{"formula": "AlHMe2 adsorbed on bare Mo(110)", "case": "coverage 0.89 per nm², reacted: split into AlCH3 (on Mo), H (on Mo) and CH3 (on Mo), 1 Al-H and 1 Al-C bonds opened", "xc": "r2SCAN+rVV10", "remark": "this method missed its lab check; counts from the monomer, though the vapour can be largely dimers; other products may be lower", "adsorption energy of the reacted state relative to the gas-phase molecule (negative if exothermic) [eV]": -3.75}
{"formula": "Ti(NH2)Br adsorbed on N/Ti-terminated TiN(100)", "xc": "RPBE//rev-vdW-DF2", "remark": "the same calculation in rev-vdW-DF2 missed its lab check", "ΔE_form (ref. Ti(s), HBr(g), NH3(g), H2(g)) [eV]": -1.91}
{"formula": "NiH", "sg": "Fm-3m", "xc": "rev-vdW-DF2", "remark": "not checked against measurements", "enthalpy of formation at 298 K from solid Ni and H2 gas at 1 bar (harmonic approximation) [eV per atom]": -0.049}
{"formula": "a-In–Ga–Zn–O with cation ratio In:Ga:Zn = 4:1:1", "case": "Zn atom (bonded to 4 O; 3.07 Å from the defect) at an O vacancy holding one H (charge -1; as H on metal; the missing O was bonded to 3 In and 1 Zn; nearest metals Ga at 1.7 Å, In at 1.7 Å, In at 2.5 Å, In at 2.9 Å and Zn at 3.2 Å)", "xc": "r²SCAN", "remark": "not checked against measurements; a learned potential made the glass; metals trap two of the electrons, and in HSE06 such forms are almost never as stable as charge +1; without the cell's charged background, about 0.2 eV higher per unit of positive charge; with the core hole its sign may differ", "initial-state chemical shift of the Zn 1s binding energy from its mean in the defect-free film [eV]": -0.10, "initial-state contribution to the Zn 1s binding energy shift, referenced to the same atom with no defect present [eV]": -0.04}